Computed values

When Cu2MgO3 [Pmmn] is calculated with Boltzmann equation in the hybrid HSE06 (remark: without scattering by spins), the maximum-to-minimum directional phonon thermal conductivity ratio at 300 K from HSE06 is 1.8, the κ_L along the lowest-κ_L direction (HSE06, 300 K) is 12.6 W/m·K and the average κ_L at 300 K (HSE06, BTE) is 17.06 W/m·K.
When V2O3F [Cmcm] is calculated with Boltzmann equation in the hybrid HSE06 (remark: without scattering by spins), the maximum-to-minimum directional phonon thermal conductivity ratio at 300 K from HSE06 is 2, the κ_L along the lowest-κ_L direction (HSE06, 300 K) is 12.31 W/m·K and the average κ_L at 300 K (HSE06, BTE) is 19.46 W/m·K.
We ran Boltzmann equation in the hybrid HSE06 on PdCrF6 [P-1] (remark: without scattering by spins) and found that its maximum-to-minimum directional phonon thermal conductivity ratio at 300 K from HSE06 is 1.7, its κ_L along the lowest-κ_L direction (HSE06, 300 K) is 7.10 W/m·K and its average κ_L at 300 K (HSE06, BTE) is 9.38 W/m·K.
When AgNiCoO4 [Pnma] is calculated with Boltzmann equation in the hybrid HSE06 (remark: without scattering by spins), the maximum-to-minimum directional phonon thermal conductivity ratio at 300 K from HSE06 is 38.6, the κ_L along the lowest-κ_L direction (HSE06, 300 K) is 0.65 W/m·K and the average κ_L at 300 K (HSE06, BTE) is 9.31 W/m·K.
We ran Boltzmann equation in the hybrid HSE06 on SrCuF4 [I4/mcm] (remark: without scattering by spins) and found that its maximum-to-minimum directional phonon thermal conductivity ratio at 300 K from HSE06 is 1, its κ_L along the lowest-κ_L direction (HSE06, 300 K) is 3.49 W/m·K and its average κ_L at 300 K (HSE06, BTE) is 3.54 W/m·K.